Calculated properties

We ran r2SCAN on TaHfSi2P2 (No. 99) and found that its E_form is -0.74 eV/atom.
We ran PBEsol on In5GaP6 (No. 21) and found that its E_form is -0.23 eV/atom.
We ran r2SCAN on Al5PBi2Sb2 (No. 44) and found that its E_form is -0.20 eV/atom.
When scandium niobate (No. 12) is calculated with LDA (remark: doubtful: it includes the strain energy of another functional's geometry), the E_form is -3.46 eV/atom.
We ran HSE06 on TaNbP2O10 (No. 38) and found that its E_form is -2.37 eV/atom.
When ordered Ga0.2In0.8N (No. 119) is calculated with HSE06, the E_form is -0.01 eV/atom.
When Nb4InAlC2 (No. 187) is calculated with r2SCAN, the E_form is -0.58 eV/atom.
When Ca2PtO4 (No. 74) is calculated with PBEsol, the E_form is -2.00 eV/atom.
We ran PBEsol on ordered Ge0.75Sn0.25 (No. 166) and found that its E_form is 0.04 eV/atom.
When Ge3Si3C2 (Cm) is calculated with PBEsol, the E_form is 0.25 eV/atom.
We ran N12 on MgLaNi2P2 (No. 164) and found that its E_form is -1.01 eV/atom.
When InCoCu2Sn8 (No. 139) is calculated with r2SCAN, the E_form is 0.15 eV/atom.
When Hf2Ta3Rh (R-3m) is calculated with SevenNet-l3i5 (machine-learned potential), the E_form is -0.17 eV/atom.
When InGa5TlSb7 (R3m) is calculated with HSE06, the E_form is -0.18 eV/atom.
When CsAgH4N2 (Pm) is calculated with rMS-RPBEl (remark: doubtful: it includes the strain energy of another functional's geometry), the E_form is 0.13 eV/atom.
When SrCuSi (P4/nmm) is calculated with TPSS, the E_form is -0.31 eV/atom.
We ran PET-OMAD-S (machine-learned potential) on Mg3Ir2RhSn3 (P-62m) and found that its E_form is -0.42 eV/atom.
We ran PBEsol on LaAu2In2 (I4/mmm) and found that its E_form is -0.61 eV/atom.
When TiAgGa2 (P4/mmm) is calculated with OFR2, the E_form is -0.28 eV/atom.
We ran r2SCAN on V2Cu3 (No. 139) and found that its E_form is 0.10 eV/atom.
We ran OFR2 on CaSc2Pt3 (No. 123) (remark: doubtful: it includes the strain energy of another functional's geometry) and found that its E_form is -1.14 eV/atom.
When Ba4Mg2CuAuSn4 (No. 44) is calculated with r²SCAN+SOC, the E_form is -0.60 eV/atom.
When ScNbSe4 (No. 13) is calculated with r2SCAN, the E_form is -1.17 eV/atom.
When CaLaPd2Sb2 (No. 164) is calculated with PET-OMat-S (machine-learned potential), the E_form is -1.02 eV/atom.